Zr2GaN (R3m) by r2SCAN+D3(BJ) → DOS within ~0.4 eV of EF 0.364 states/eV per atom
TaTi4C5 (I4/m), (001) surface, 4.3 Å film by PBEsol → DOS within ~0.2 eV of EF 0.301 states/eV per atom
ditungsten boride (W2B) (I4/mcm), Fe atom occupying a W lattice site, 25% Fe doping by r2SCAN+rVV10 → DOS within ~0.4 eV of EF 0.496 states/eV per atom, electron spin polarization in an energy window around EF -15.82 %, total spin moment ms of the cell 1.898 μB, largest local magnetic moment (spin contribution) 2.251 μB
Mo3Cr (Pm-3n), Mn substituting for Cr, 1 in 8 by PBEsol → DOS within ~0.4 eV of EF 0.797 states/eV per atom, total spin moment ms of the cell 0.729 μB, largest local magnetic moment (spin contribution) 1.128 μB
molybdenum oxytrichloride (MoOCl3) (C2), N atom occupying an O lattice site, 1/6 substitution by HSE06 (remark: doubtful) → computed maximum gap around the Fermi energy 1.544 eV
Zr3Co2Cu3 (P31m), neutral Zr-site vacancy, vs. pure elements, 24 atoms/cell by PET-OMat-S (machine-learned potential) → formation enthalpy 3.35 eV
CoNiSi (Pnma), Mo atom occupying a Co lattice site, 25% Mo doping by PBEsol → DOS within ~0.4 eV of EF 0.881 states/eV per atom, electron spin polarization in an energy window around EF -18.52 %, total spin moment ms of the cell 1.805 μB, largest local magnetic moment (spin contribution) 0.777 μB
TaWMoSi6 (I4mm) by PBEsol → second-order elastic constant C33 505.4 GPa, second-order elastic constant C44 207.6 GPa, Voigt-Reuss-Hill Poisson ratio ν_VRH 0.175, speed of sound (longitudinal, polycrystalline) 7.282 km/s, S-wave velocity of the polycrystalline material 4.568 km/s, θD from the mean sound velocity 626.5 K
TaPt(110) surface (P4/mmm), 13.8 Å thick layer by MACE-MPA-0 (machine-learned potential) → surface energy σ 2.43 J m⁻²
Fe16InGa (C2/m) by HISS → magnetic moment per atom 2.47 Bohr magnetons per atom
CuGeSiP3(010) surface (Cm), 5.6 Å thick layer by HSE06 → computed energy gap 0.00 eV
MnFe5GeGa (Amm2) by HSE06 → DOS within ~0.4 eV of EF 0.329 states/eV per atom, electron spin polarization in an energy window around EF -19.52 %, largest local magnetic moment (spin contribution) 3.990 μB